Computed values

formula & space group & method & remark & E$_{mix}$ (ref. PbTe and PbS, both Fm-3m) [meV atom⁻¹] \\
\hline
ordered PbTe$_{0.25}$S$_{0.75}$ & Pm-3m & B3LYP & doubtful: it includes the strain energy of another functional's geometry & 123.2 \\